Calculated properties

Calculations on the reaction [C4H9S]* + SiH2(NEt2)2 → NEt2* + [C4H9S]SiH2(NEt2) (SiH2(NEt2)2 = bis(diethylamino)silane) at a full inhibitor layer of butanethiol (bound by BuSH → C4H9S* + ½ H2; 6.1 per nm²), less one molecule per cell, on clean (111) surface of copper (1.48 nm² of surface per supercell) with optB88-vdW//r2SCAN+rVV10 (remark: not checked against measurements; from a constrained structure, not a true saddle) yield a transition-state energy (relative to the separated reactants) of 3.07 eV and an activation barrier (from the adsorbed state) of 4.02 eV.